Simulation summary

Q: What does r²SCAN give for PrSrLiTeO6 (space group Cm, no. 8)?
A: The crystal density is 6.17 g/cm³ and the energy relative to competing phases is 6 meV per atom.

Q: What does r²SCAN give for VTaC2 (space group R-3m, no. 166)?
A: The crystal density is 10.49 g/cm³, the energy relative to competing phases is 62 meV per atom and the DOS at the Fermi level is 0.35 per eV per atom.

Task: estimate the r²SCAN result for Ba4CeTiO8 (space group Cmmm).
Answer: crystal density 6.04 g/cm³, energy relative to competing phases 22 meV per atom and cohesive energy 6.07 eV per atom

Task: estimate the r²SCAN result for HfBi8Lu7O32 (space group I4, no. 79).
Answer: crystal density 9.90 g/cm³, energy relative to competing phases 14 meV per atom, cohesive energy 5.24 eV per atom and DOS at the Fermi level 0.06 per eV per atom

Q: What does r²SCAN give for FeMo16W15 (space group F-43m, no. 216)?
A: The crystal density is 14.40 g/cm³, the energy relative to competing phases is 29 meV per atom, the cohesive energy is 6.67 eV per atom and the DOS at the Fermi level is 0.41 per eV per atom.

Q: What does r2SCAN+rVV10 give for MgNa2Br4 (space group Pbam, no. 55)?
A: The crystal density is 3.54 g/cm³, the energy relative to competing phases is 20 meV per atom and the cohesive energy is 3.17 eV per atom.

Q: What does r²SCAN give for Y2Be2GeO7 (space group P-421m)?
A: The crystal density is 4.83 g/cm³, the energy relative to competing phases is -20 meV per atom and the cohesive energy is 6.43 eV per atom.

Q: What does r²SCAN give for Pd2Ni (space group I4/mmm, no. 139)?
A: The crystal density is 11.03 g/cm³, the energy relative to competing phases is 4 meV per atom, the cohesive energy is 4.30 eV per atom and the DOS at the Fermi level is 0.84 per eV per atom.